Calculated properties

At the r2SCAN+rVV10 level, Rh6Lu2YCa3 [No. 65] shows a ΔEf of -0.67 eV atom⁻¹.

At the PBEsol on HSE06 bands+SOC level, K2Li2SSe [P4mm] shows an isotropic average of the electron mobility at T = 300 K of 67.82 cm² V⁻¹ s⁻¹, a 300 K electron mobility parallel to the basal plane of 67.51 cm² V⁻¹ s⁻¹ and a 300 K electron mobility along the crystallographic c-axis of 68.44 cm² V⁻¹ s⁻¹.

At the SevenNet-0 (machine-learned potential) level, BiZnLiF6 [No. 143] shows a G_VRH of 19.40 GPa, an E_VRH of 47.45 GPa, a second-order elastic constant C11 of 65.93 GPa, a second-order elastic constant C12 of 25.72 GPa, a second-order elastic constant C13 of 11.39 GPa and a second-order elastic constant C33 of 40.52 GPa.

According to DFT-PBEsol, Nb3Mo3CuAl [R3] has a density of states within about 0.2 eV of the Fermi energy of 1.075 states/eV per atom, a G_VRH of 83.62 GPa, an E_VRH of 221.2 GPa, a second-order elastic constant C11 of 313.5 GPa, a second-order elastic constant C12 of 142.8 GPa and a second-order elastic constant C13 of 165.7 GPa.

According to PBEsol+DMFT, SnNiO3 [No. 148] (-2.25% uniaxial strain parallel to [11-20]) has a largest paramagnetic-state d-shell local moment at long times of 1.888 Bohr magnetons and a maximum equal-time d-shell moment of 1.919 Bohr magnetons.

At the AK13 level, ordered Sc0.75In0.25N [No. 139] (P = 4.5 GPa) shows a calculated bandgap of 1.21 eV.

According to DFT-PBEsol, chalcopyrite BeSiAs2 has a ΔEf of -0.20 eV atom⁻¹.

At the DFT-PBEsol level, Pb7S5SeTe [R3m] shows a second-order elastic constant C33 of 80.09 GPa, a second-order elastic constant C44 of 49.23 GPa, a ν_VRH of 0.266, a longitudinal wave velocity of the polycrystalline aggregate of 3.515 km s⁻¹, a polycrystalline transverse sound velocity of 1.985 km s⁻¹ and a Debye temperature ΘD from the average sound velocity of 219.0 K.

According to DFT-PBEsol, Nb3Au [P4/mmm] has a density of states within about 0.2 eV of the Fermi energy of 0.952 states/eV per atom, an average electron speed at the Fermi level of 3.630 10⁵ m/s, a Drude ħω_p (rms average over x, y and z) of 5.185 eV, an intraband plasma frequency ωp (E ∥ ab) of 5.027 eV, a bare c-axis plasma frequency ωp,c of 5.488 eV and a direction-averaged ρλ of 8.776 10⁻¹⁶ Ω m².

According to DFT-PBEsol, Y2SeS [R3m] has a ΔEf of -2.03 eV atom⁻¹.

At the DFT-PBEsol level, Zr2Cr3Ir [R-3m] (on the lattice of Zr2V3Ir) (remark: without LO-TO splitting) shows a highest optical phonon frequency at Γ of 288 1/cm.

According to SevenNet-0+D3(BJ) (machine-learned potential), BaSb2O4 [No. 166] has a volume per atom of 19.5 A^3/atom.